Relaxed structures from a DFT study of Si on B's site next to a vacancy of N in BN (P63/mmc); at the measured lattice

They can include metastable forms, forms that only their symmetry keeps from distorting, and reference structures, such as a clean host or a free molecule. Many lattices were held, and may come from another functional. Learned potentials proposed many of the starting structures, and made any amorphous part.

A supercell with the defect (83 B, 83 N and 1 Si atoms, charge -2), relaxed in r2SCAN:
167
Lattice="-8.764 6.5056 -6.661 -8.764 6.5056 6.661 8.764 6.5056 -6.661" pbc="T T T"
B 1.081 12.177 -11.769
N -1.453 13.697 -11.811
B -6.249 9.401 -8.357
B -2.496 11.57 -8.366
B 0.006 11.57 -8.369
N -1.245 12.292 -8.361
B -1.244 13.735 -8.366
B -3.746 9.402 -8.346
B -1.246 9.402 -8.346
B 1.257 9.399 -8.342
B 3.762 9.392 -8.332
N -4.998 10.125 -8.346
N -2.496 10.123 -8.337
N 0.005 10.123 -8.347
N 2.509 10.121 -8.344
B -4.999 11.571 -8.344
N -6.253 12.292 -8.333
N -3.749 12.293 -8.336
B -6.256 13.738 -8.325
B -3.749 13.736 -8.344
N -5.002 14.46 -8.324
N -2.497 14.46 -8.345
B -5.004 15.906 -8.331
N -6.253 16.628 -8.332
Si 6.765 5.367 -5.459
N -8.885 17.925 -5.156
B 4.932 5.898 -5.054
N -7.659 7.137 -5.105
B -8.948 7.844 -5.103
B -6.406 7.857 -5.051
N -6.367 4.983 -5.039
N -3.852 5.005 -5.006
N -1.341 5.026 -4.997
N 1.17 5.047 -4.991
N 3.695 5.085 -5.012
B -5.125 5.712 -5.024
B -2.604 5.736 -4.998
B -0.089 5.757 -4.99
B 2.43 5.779 -4.984
N -5.126 7.159 -5.027
N -2.612 7.181 -4.994
N -0.109 7.203 -4.985
N 2.38 7.23 -4.961
B -3.875 7.889 -5
B -1.363 7.916 -4.982
B 1.137 7.939 -4.974
B 6.129 7.967 -5.013
N -8.885 9.321 -5.032
N -6.37 9.31 -5.021
N -3.86 9.334 -4.988
N -1.357 9.362 -4.976
N 1.139 9.389 -4.978
N 3.622 9.43 -4.962
B -7.625 10.026 -5.014
B -5.117 10.041 -4.991
B -10.119 10.075 -5.005
B -2.61 10.073 -4.971
B -0.109 10.101 -4.976
B 2.383 10.134 -4.979
N -10.103 11.516 -4.985
N -7.592 11.473 -4.99
N -5.093 11.488 -4.978
N -2.594 11.518 -4.978
N -0.094 11.547 -4.985
B -8.835 12.202 -4.978
B -6.341 12.203 -4.976
B -3.844 12.227 -4.966
B -1.346 12.255 -4.971
N -8.811 13.627 -4.951
N -6.321 13.647 -4.97
N -3.83 13.675 -4.974
N -1.331 13.703 -4.986
B -7.569 14.366 -4.961
B -5.08 14.389 -4.976
B -2.583 14.412 -4.98
N -7.554 15.798 -4.977
N -5.075 15.835 -4.993
B -8.81 16.519 -5.008
B -6.334 16.552 -5.007
N 4.837 7.318 -4.912
B 3.609 7.993 -4.934
B -10.06 14.342 -4.926
N -10.027 15.741 -4.898
B -2.496 2.879 -1.655
B 0.01 2.89 -1.699
N -3.75 3.612 -1.669
N -1.244 3.613 -1.685
N 1.263 3.618 -1.696
B -6.254 5.061 -1.692
B -3.749 5.056 -1.675
B -1.246 5.056 -1.676
B 1.259 5.062 -1.681
N -7.505 5.786 -1.698
N -5.001 5.783 -1.683
N -2.497 5.779 -1.671
N 0.007 5.782 -1.677
B -7.501 7.232 -1.691
B -4.995 7.233 -1.667
B -2.497 7.229 -1.651
B 0.002 7.231 -1.661
N -8.755 7.954 -1.69
N -6.25 7.954 -1.665
N 1.258 7.953 -1.654
B -11.26 9.398 -1.68
B -8.751 9.399 -1.678
N -12.512 10.122 -1.672
N -10.007 10.122 -1.674
N -7.502 10.122 -1.654
B -15.017 11.57 -1.691
B -12.511 11.568 -1.675
B -10.006 11.567 -1.668
B -7.497 11.569 -1.652
N -13.76 12.292 -1.688
N -11.259 12.29 -1.666
N -8.756 12.291 -1.661
B -13.762 13.738 -1.69
B -11.259 13.737 -1.67
B -8.757 13.737 -1.664
N -15.009 14.463 -1.705
N -12.51 14.461 -1.677
N -10.009 14.46 -1.663
N -7.508 14.46 -1.664
N -5.004 14.459 -1.653
N -1.245 7.948 -1.649
N -3.746 7.95 -1.644
B -6.238 9.405 -1.627
B -1.26 9.407 -1.562
B 1.249 9.404 -1.644
N -4.997 10.122 -1.554
N 0.008 10.122 -1.608
B 0.002 11.58 -1.631
N -6.253 12.292 -1.637
N -1.218 12.303 -1.576
B -6.251 13.734 -1.648
B -3.748 13.715 -1.568
B -1.235 13.722 -1.635
N -2.495 14.456 -1.614
B -3.724 9.41 -1.542
B -4.977 11.579 -1.542
N -2.491 10.11 -1.437
N -3.755 12.298 -1.442
B -2.454 11.591 -1.028
B -2.446 10.031 1.623
B -5.026 10.138 1.642
N -2.625 2.904 1.678
B -3.871 3.616 1.688
N -6.363 5.069 1.666
N -3.859 5.052 1.677
B -2.591 5.741 1.684
B -7.609 5.782 1.669
B -5.101 5.784 1.671
N -7.589 7.226 1.659
N -5.083 7.225 1.67
N -2.579 7.171 1.704
B -8.844 7.933 1.667
B -3.813 7.942 1.68
B -6.326 7.957 1.659
N -11.342 9.353 1.669
N -8.834 9.378 1.66
N -6.308 9.403 1.655
N -3.78 9.382 1.655
B -12.6 10.065 1.665
B -10.093 10.086 1.665
B -7.573 10.108 1.659
N -7.493 5.789 4.945
N -8.747 7.959 4.94
B -7.501 7.231 4.95
